Crystal  Case  Theory  Remark  O K-edge absorption onset at a cross section of 0.25 Mb [eV]  Centroid energy of the O K-edge absorption spectrum between 528 and 548 eV [eV]  Position of the only O K-edge absorption peak [eV]
amorphous InGaZnO4  O atom (of a hydroxyl; neighbours Ga at 1.92 Å (which has 4 O), Zn at 2.16 Å (5 O); H at 0.975 Å; 0.97 Å from the defect) at interstitial H (charge +1; as a hydroxyl; nearest metals Ga at 2.3 Å, Zn at 2.4 Å, Zn at 2.6 Å, In at 2.8 Å and In at 2.8 Å), 1 eV broadening, energy scale calibrated to ZnO's measured peak  r²SCAN with half a core hole  such values missed their lab check; a learned potential made the glass; includes a lasting rearrangement of the glass  533.44  539.89  539.4